compound  space group  case  theory  remark  result  experimental value
LiInMn4Rh6  I4/mmm, no. 139  -  optB88-vdW  -  DOS within ~0.4 eV of E_F 0.857 states/eV per atom; spin polarisation near the Fermi level 60.76 %; largest single-site spin moment (m_max) 3.279 Bohr magnetons  -
BaSrW2O8  I-4, no. 82  -  GGA-PBEsol  -  static k value 9.5  -
LiCuAl2Se4  I-4  Pb substituting for Li, 1 in 8  HSE06  doubtful  substitution energy E_sub 4.48 eV  -
Zr8CN2 (001) surface  C2/m, no. 12  14.6 Å thick  vdW-DF2  -  electron work function 3.30 eV  -
rhombohedral KO3I  R3m, no. 160  -  HSE06@PBE  -  calculated band gap 3.49 eV  KO3I (P1): optical gap 4.02 eV (single crystal, 298 K, optical absorption edge)
Hf2Zr3C2N3  Cm, no. 8  -  r²SCAN-L  -  DOS within ~0.4 eV of E_F 0.236 states/eV per atom  -
Au4SnGeSb2  Imma, no. 74  -  r²SCAN-L  -  DOS within ~0.4 eV of E_F 0.423 states/eV per atom  -
BaPtIrGe2  I-4m2, no. 119  neutral Ir vacancy defect (Vac_Ir), supercell of 25 atoms  GGA-PBEsol  -  average outward breathing displacement of the defect's nearest neighbours -0.283 Å; largest host-atom relaxation distance 0.295 Å  -
Sn4GeS4Se6  P3m1, no. 156  Bi-for-Sn substitution (Bi_Sn) (site 2 of 4), 1 of 12 replaced  r²SCAN+D3(BJ)  -  unit-cell parameter a 3.726 Å; lattice constant c 30.49 Å; avg. dopant–NN distance (6 neighbors) 2.807 Å; relative change in mean atomic volume 0.753 %  -
Mg2NiAg  Fm-3m  neutral Ag vacancy, 32-atom cell  MS-PBEl  -  DOS within ~0.4 eV of E_F 0.433 states/eV per atom  -
TiNbTa8Mo2  P-1, no. 2  -  OFR2  -  DOS within ~0.4 eV of E_F 1.116 states/eV per atom  -
ScTi3  Pmmn, no. 59  -  HSE06  -  DOS within ~0.4 eV of E_F 0.709 states/eV per atom  -
NaH4AsO5  P21/m  N substituting for O (next to 1 As and 3 H), 10% N  r²SCAN+SOC  -  total spin magnetic moment of the cell 1 Bohr magnetons; largest single-site spin moment (m_max) 0.576 Bohr magnetons; largest absolute orbital contribution to an atom's magnetic moment 0.001 Bohr magnetons  -
Mo2RuTe4  P-1, no. 2  -  r²SCAN  -  V/N 25.9 Å^3/atom  -
Zr2AuZn  P4/mmm, no. 123  -  MVS  -  DOS within ~0.2 eV of E_F 0.916 states/eV per atom; average Fermi velocity 3.609 10⁵ m/s  -
CsRb3Mg4P4  I4mm, no. 107  -  GGA-PBEsol  -  V/N 26.7 Å^3/atom  -
Rh2PtCuAl8  C222, no. 21  neutral Cu on the Pt site (Cu_Pt), pure-element reservoirs, 48-atom supercell  GGA-PBEsol  -  energy of formation 1.43 eV  -
V2Pt3Pd  Cmmm, no. 65  -  r²SCAN  -  DOS within ~0.2 eV of E_F 1.004 states/eV per atom  -
BaCaZnIn  F-43m, no. 216  Na-for-Ca substitution (Na_Ca), 1 of 8 replaced  GGA-PBEsol  doubtful  DOS within ~0.4 eV of E_F 0.737 states/eV per atom  -
beta-selenium dioxide  -  Cu-for-Se substitution (Cu_Se) (site 1 of 2), 1 of 16 replaced  rVV10  doubtful: the cell's symmetry or starting geometry may have kept it from a lower structure  calculated widest DOS gap near the Fermi level E_F 1.859 eV; calculated energy separation between the highest filled and lowest empty states 0.283 eV  -
Co2Pt2Ni3 (100) surface  C2/m, no. 12  4.0 Å thick  r²SCAN  -  electron work function 4.65 eV  -
Sn5Ge3Si4  P3m1, no. 156  neutral Ge on the Si site (Ge_Si) (site 1 of 4), supercell of 36 atoms  r²SCAN  -  average outward breathing displacement of the defect's nearest neighbours 0.036 Å; largest host-atom relaxation distance 0.038 Å  -
Cs2ThI6  P-3m1, no. 164  Cl-for-I substitution (Cl_I), 1 of 18 replaced  TM  -  calculated widest DOS gap near the Fermi level E_F 3.288 eV; calculated energy separation between the highest filled and lowest empty states 3.288 eV  -
Ni2Ge3O8  C2/m, no. 12  -  rigid-ion Morse (force field)  -  V/N 10.4 Å^3/atom  -
PtAu  P4/nmm  neutral Pt-on-Au antisite, 36-atom cell, Pt-rich  r²SCAN  -  energy of formation 0.19 eV  -
Mn3Al2B2  Cmmm, no. 65  neutral Mn vacancy defect (Vac_Mn) (6-fold site), pure-element reservoirs, 35-atom supercell  rMS-RPBEl  doubtful: it includes the strain energy of another functional's geometry  energy of formation 1.17 eV  -
Nb8V2Mo  C2/m  (100) surface, 7.5 Å film  r²SCAN  -  calculated band gap 0.00 eV  -
rhombohedral LaAlO3  R-3c  Na substituting for Al, 1 in 8  GGA-PBEsol  doubtful: the moment doesn't fit the electron count, so bands are partly filled on this k-mesh  total spin magnetic moment of the cell 1.866 Bohr magnetons; largest single-site spin moment (m_max) 0.103 Bohr magnetons  -
CuBS2  I-42d, no. 122  Co-for-Cu substitution (Co_Cu), 1 of 8 replaced  r²SCAN+rVV10  -  total spin magnetic moment of the cell 2 Bohr magnetons; largest single-site spin moment (m_max) 1.721 Bohr magnetons  -
Rb6Ag3Cr3Se2Cl16  P1  far pair  r²SCAN  doubtful  total spin magnetic moment of the cell 7 Bohr magnetons; largest single-site spin moment (m_max) 2.860 Bohr magnetons; pair interaction energy (negative = attractive) -0.096 eV  -
Ga2Al2PAs3  Pmm2  neutral H interstitial, 32-atom cell  r²SCAN+D3(BJ)-ATM  -  total spin magnetic moment of the cell 0.979 Bohr magnetons; largest single-site spin moment (m_max) 0.080 Bohr magnetons  -
Ta6Nb  -  (100) film, about 10 Å thick ({210} on the underlying cubic axes), with Zr for the outermost Ta  GGA-PBEsol  -  DOS within ~0.2 eV of E_F 1.327 states/eV per atom  -